First-principles data

crystal & symmetry & case & functional & formation energy [eV] \\
\hline
Ru2Ca3O7 & Cmc2_1, no. 36 & neutral ruthenium vacancy, Ru-rich chemical potentials & r2SCAN & 1.8 \\
Y3ScO6 & R-3 & neutral O vacancy, site 18f at 0.03 0.21 0.4, O-rich & r2SCAN & 7.0 \\
In4SbAs3 & P-43m, no. 215 & neutral antimony vacancy, Sb-rich chemical potentials & r²SCAN+rVV10 & 2.5 \\
W2SeS3 & Pm, no. 6 & neutral tungsten vacancy, 1b position, fractional coordinates (0.49, 0.5, 1.0), tungsten-rich conditions & r²SCAN+rVV10 & 6.4 \\